With optB86b-vdW, we obtain for LiNbF₆ (lithium hexafluoroniobate) (space group No. 163) an E_f of -3.18 eV per atom.
With r2SCANh, we obtain for Sc₂Zr₃Ir₃Cu₂Sn₂Sb₃ (space group No. 44) an E_f of -0.96 eV per atom.
With r2SCAN meta-GGA, we obtain for wurtzite-stannite Cu2CdGeS4 (space group Pmn21) an E_f of -0.52 eV per atom.
Calculations on Ba₃SbTe (space group No. 156) with vdW-DF3-opt2 yield an E_f of -1.14 eV per atom.
Calculations on spinel Li₂ZnMn₃O₈ with r2SCAN meta-GGA yield an E_f of -2.11 eV per atom.
Calculations on K3Ba2La3Pt4Zn4C12 (space group P3m1) with r2SCAN+rVV10 yield an E_f of -0.42 eV per atom.
Calculations on Li₂PoO₄ (space group No. 91) with r2SCAN meta-GGA yield an E_f of -1.37 eV per atom.
With r2SCAN+rVV10, we obtain for RbMgWN₃ (space group No. 63) an E_f of -0.81 eV per atom.
Calculations on Cr4AlB5 (space group Cmcm) with r2SCAN meta-GGA yield an E_f of -0.38 eV per atom.
With r2SCAN+rVV10, we obtain for RbPtGa₄Ge₂ (space group No. 123) an E_f of -0.30 eV per atom.
Calculations on LiVSiO₄ (space group No. 62) with HSE06 hybrid DFT yield an E_f of -2.73 eV per atom.
Calculations on BaNiP₂O₇ (barium nickel diphosphate) (space group No. 14) with r2SCAN+U yield an E_f of -2.61 eV per atom.
Calculations on BeGaAsTe (space group No. 160) with r2SCAN+rVV10 yield an E_f of -0.44 eV per atom.
With r2SCAN+rVV10, we obtain for Li2InGaSi2Te2Se6 (space group P1) an E_f of -0.70 eV per atom.
Calculations on Mg2SnSe4 (space group P2/m) with r2SCAN meta-GGA yield an E_f of -0.99 eV per atom.
Calculations on ordered Ta₀.₅Nb₀.₅Au (space group No. 99) with r2SCAN meta-GGA yield an E_f of -0.11 eV per atom.
Calculations on Sc3NiSi3 (space group C2/m) with r2SCAN meta-GGA yield an E_f of -0.89 eV per atom.
Calculations on KNb2O5 (space group Cmcm) with r2SCAN meta-GGA yield an E_f of -2.69 eV per atom.
Calculations on Ni₂Se₃ (space group No. 60) with r2SCAN+rVV10 yield an E_f of -0.30 eV per atom.
With r2SCAN+rVV10, we obtain for Be₃GeTe₅ (space group No. 1) an E_f of -0.28 eV per atom.
With r2SCAN meta-GGA, we obtain for KBa2HfTaO7 (space group P4/mmm) an E_f of -3.24 eV per atom.
Calculations on NiRh₂ (space group No. 71) with r2SCAN meta-GGA yield an E_f of 0.04 eV per atom.
With DFT (PBEsol), we obtain for Sc₃SbTe (space group No. 62) an E_f of -0.93 eV per atom.
With HSE06 hybrid DFT, we obtain for CuBeGa₂Si₃BN₈ (space group No. 7) an E_f of -0.82 eV per atom.
Calculations on Hg3Bi2Sb2 (space group R3m) with r2SCAN+D4 yield an E_f of 0.03 eV per atom.
With DFT-LDA, we obtain for Rh₃SnGe₂ (space group No. 191) an E_f of -0.49 eV per atom.
Calculations on Cs4Zr12C9O6 (space group P-3) with r2SCAN+rVV10 yield an E_f of -1.66 eV per atom.
Calculations on MoCuCd6As16 (space group I222) with r2SCAN+rVV10 yield an E_f of 0.00 eV per atom.
Calculations on BiAlS₃ (space group No. 6) with r2SCAN+rVV10 yield an E_f of -0.82 eV per atom.
With r2SCAN+rVV10, we obtain for Bi2Te3 (space group Fddd) an E_f of -0.24 eV per atom. As measured, Bi2Te3 (R-3m) has a formation enthalpy of -77.4 kJ/mol (298 K).
Calculations on Mg₂Sc₂Zr₂N₃ (space group No. 164) with r2SCAN meta-GGA yield an E_f of -1.38 eV per atom.
Calculations on Np₁₆Zr₁₆C₃₁ (space group No. 160) (spin-unpolarized) with r2SCAN meta-GGA yield an E_f of -0.34 eV per atom.